Computed values

* bare Ru(0001) surface, reaction Ta(NtBu)(NMe2)3 → C10H26N4Ta* + H* (by C-H scission; Ta(NtBu)(NMe2)3 = (tert-butylimido)tris(dimethylamido)tantalum) at a full inhibitor layer of (dimethylamino)trimethylsilane (bound by SiMe3(NMe2) → SiC5H14N* + ½ H2; 1.9 per nm²), 10 Pa gas pressure, 1.57 nm² cell: transition-state theory on optB88-vdW//r2SCAN+rVV10 (remark: not checked against measurements; an unconfirmed saddle; assumes that the H is carried off; the inhibitors move aside, over an unknown barrier; with estimated vibrations) log10(net TOF / s⁻¹) at 150 °C, without competing reactions -11.3, log10(net TOF / s⁻¹) at 250 °C, without competing reactions -10.5, log10(net TOF / s⁻¹) at 350 °C, without competing reactions -9.9
* OH-terminated amorphous SiO2 (4.1 OH nm⁻²), reaction C5H13O2Si* + H* → C3H8 + C2H6O2Si* at a full inhibitor layer of trimethoxy(propyl)silane (bound by Si(nPr)(OMe)3 + H* → SiC5H13O2* + CH4O; 2.8 per nm²), slab cell with a surface area of 1.45 nm²: transition-state theory on r2SCAN+rVV10 (remark: this method missed its lab check on layers' densities and losses; a higher saddle may lie on the way; one patch of a glass that a learned potential made; the loss may only thin the layer; the slab has a lower form) log10(net TOF / s⁻¹) at 150 °C, without competing reactions -17.2, log10(net TOF / s⁻¹) at 250 °C, without competing reactions -11.5, log10(net TOF / s⁻¹) at 350 °C, without competing reactions -7.6, log10(net TOF / s⁻¹) at 450 °C, without competing reactions -4.8
* amorphous Si3N4 with 4.3 NH2 and 4.3 NH per 100 Å² of surface, reaction N-H* + PH3 → N-PH2* + H2, 10 Pa gas pressure, 1.16 nm² cell: transition-state theory on r2SCAN+rVV10 (remark: this method missed its lab check on sticking probabilities; its edge-sharing tetrahedra may be unusually reactive; one patch of a glass that a learned potential made; the slab has a lower form) log10(net TOF / s⁻¹) at 150 °C, without competing reactions -24.1, log10(net TOF / s⁻¹) at 250 °C, without competing reactions -19.4, log10(net TOF / s⁻¹) at 350 °C, without competing reactions -16.2, log10(net TOF / s⁻¹) at 450 °C, without competing reactions -13.9
* OH-terminated amorphous Al2O3 (7.2 OH nm⁻²), reaction O-H* + Mo(NtBu)2(NMe2)2 → O-Mo(NtBu)2(NMe2)* + HNMe2 (Mo(NtBu)2(NMe2)2 = bis(tert-butylimido)bis(dimethylamido)molybdenum) at a full inhibitor layer of aniline (bound by aniline + OH* → C6H6N* + H2O; 4.5 per nm²), less one molecule per cell,, 10 Pa gas pressure, 1.11 nm² cell: transition-state theory on optB88-vdW//r2SCAN+rVV10 (remark: not checked against measurements; crowded by its periodic images; from a constrained structure, not a true saddle; one patch of a glass that a learned potential made; the final products' energy is unknown; the slab has a lower form; with estimated vibrations) log10(net TOF / s⁻¹) at 150 °C, without competing reactions -66.2, log10(net TOF / s⁻¹) at 250 °C, without competing reactions -54.6, log10(net TOF / s⁻¹) at 350 °C, without competing reactions -46.7
* OH-terminated amorphous HfO2 (6.7 OH nm⁻²), reaction O-H* + HfCp2Me2 → O-Hf(C5H5)2Me* + CH4 (HfCp2Me2 = bis(cyclopentadienyl)dimethylhafnium), 10 Pa gas pressure, 1.19 nm² cell: transition-state theory on ωB97M-V//r2SCAN+rVV10 (remark: r2SCAN+rVV10 missed its lab check on sticking probabilities; one patch of a glass that a learned potential made) log10(net TOF / s⁻¹) at 150 °C, without competing reactions 0.3, log10(net TOF / s⁻¹) at 250 °C, without competing reactions 0.4, log10(net TOF / s⁻¹) at 350 °C, without competing reactions -0.1, log10(net TOF / s⁻¹) at 450 °C, without competing reactions -0.4
* bare Cu(111) surface, reaction Ru(tmm)(CO)3 → Ru(tmm)(CO)2* + CO* (Ru(tmm)(CO)3 = tricarbonyl(trimethylenemethane)ruthenium) at a full inhibitor layer of benzenethiol (bound by PhSH → C6H5S* + ½ H2; 5.4 per nm²), less one molecule per cell,, 10 Pa gas pressure, 1.48 nm² cell: transition-state theory on r2SCAN+rVV10 (remark: not checked against measurements; a higher saddle may lie on the way; a lower path may exist; the inhibitors move aside, over an unknown barrier; the product can fall back, so it assumes a further step that takes 1 s; with estimated vibrations) log10(net TOF / s⁻¹) at 150 °C, without competing reactions -46.1, log10(net TOF / s⁻¹) at 250 °C, without competing reactions -39.8, log10(net TOF / s⁻¹) at 350 °C, without competing reactions -35.5
* Co native oxide surface model: wurtzite CoO(0001), 5.7 OH/nm², all bridging, reaction Ru(tmm)(CO)3 → C7H5O3Ru* + H* (by C-H scission; Ru(tmm)(CO)3 = tricarbonyl(trimethylenemethane)ruthenium) at a full inhibitor layer of acetic acid (bound by AcOH + OH* → C2H3O2* + H2O; 5.7 per nm²), 10 Pa gas pressure, 1.40 nm² cell: transition-state theory on rev-vdW-DF2//r2SCAN+rVV10 (remark: not checked against measurements; from a constrained structure, not a true saddle; the final products' energy is unknown; this method nearly closes the oxide's gap; with estimated vibrations) log10(net TOF / s⁻¹) at 150 °C, without competing reactions -36.9, log10(net TOF / s⁻¹) at 250 °C, without competing reactions -30.0, log10(net TOF / s⁻¹) at 350 °C, without competing reactions -25.2
* bare W(110) surface, reaction AcOH → OAc* + H* (by O-H scission; AcOH = acetic acid), 10 Pa gas pressure, 1.13 nm² cell: transition-state theory on optB88-vdW//r2SCAN+rVV10 (remark: r2SCAN+rVV10 missed its lab check on sticking probabilities; the adsorbed molecule has a nearly broken bond; with estimated vibrations) log10(net TOF / s⁻¹) at 150 °C, without competing reactions 4.5, log10(net TOF / s⁻¹) at 250 °C, without competing reactions 4.5, log10(net TOF / s⁻¹) at 350 °C, without competing reactions 4.4, log10(net TOF / s⁻¹) at 450 °C, without competing reactions 4.4
* Si(100)-(2×1) with two H per dimer, one on each dimer atom, reaction Si-H* + HfCl4 → Si-Cl* + HfHCl3 at a full inhibitor layer of butylphosphonic acid (bound by BuPO3H2 + H* → PC4H10O3* + H2; 5.1 per nm²), less one molecule per cell,, 10 Pa gas pressure, 1.18 nm² cell: transition-state theory on r2SCAN+rVV10 (remark: not checked against measurements; with estimated vibrations) log10(net TOF / s⁻¹) at 150 °C, without competing reactions -9.9, log10(net TOF / s⁻¹) at 250 °C, without competing reactions -7.8, log10(net TOF / s⁻¹) at 350 °C, without competing reactions -6.5
* bare Mo(110) surface, reaction Mo(NtBu)2(NMe2)2 → Mo(NtBu)(NMe2)2* + NtBu* (Mo(NtBu)2(NMe2)2 = bis(tert-butylimido)bis(dimethylamido)molybdenum) at a full inhibitor layer of aniline (bound by aniline → C6H6N* + ½ H2; 2.6 per nm²), 10 Pa gas pressure, 1.54 nm² cell: transition-state theory on r2SCAN+rVV10 (remark: not checked against measurements; from a constrained structure, not a true saddle; its electronic state is in doubt; the final products' energy is unknown; with estimated vibrations) log10(net TOF / s⁻¹) at 150 °C, without competing reactions -81.9, log10(net TOF / s⁻¹) at 250 °C, without competing reactions -67.4, log10(net TOF / s⁻¹) at 350 °C, without competing reactions -57.6
* non-crystalline TiO2 with 4.1 OH groups per square nanometre and Ru(CO)3(tmm·H) grafted onto O by reaction of Ru(tmm)(CO)3 with a surface O-H group, reaction Ru(CO)3(tmm·H)* + H2 → RuH(CO)3(tmm·H)* + H* (with that H on an atom that held the fragment, and then RuC7H8O3 leaves to the gas), 10 Pa gas pressure, 1.46 nm² cell: transition-state theory on ωB97M-V//r2SCAN+rVV10 (remark: not checked against measurements; a lower path may exist; an upper limit; one patch of a glass that a learned potential made) log10(net TOF / s⁻¹) at 150 °C, without competing reactions -10.0, log10(net TOF / s⁻¹) at 250 °C, without competing reactions -7.5, log10(net TOF / s⁻¹) at 350 °C, without competing reactions -5.7, log10(net TOF / s⁻¹) at 450 °C, without competing reactions -4.5
* bare TiN(100), reaction [C2H5O]* + Mo(PhEt)2 → [C2H5O]Mo(PhEt)* + PhEt (Mo(PhEt)2 = bis(ethylbenzene)molybdenum) at a full inhibitor layer of ethanol (bound by EtOH → C2H5O* + ½ H2; 6.7 per nm²), 1.78 nm² cell, gas at 10 Pa: transition-state theory on r2SCAN+rVV10 (remark: not checked against measurements; a by-product's leaving isn't counted; a spectator ligand has slipped on or left its metal; from a constrained structure, not a true saddle; its electronic state is in doubt; other bonds change too; with estimated vibrations) log10(net TOF / s⁻¹) at 150 °C, without competing reactions -33.6, log10(net TOF / s⁻¹) at 250 °C, without competing reactions -27.5, log10(net TOF / s⁻¹) at 350 °C, without competing reactions -23.4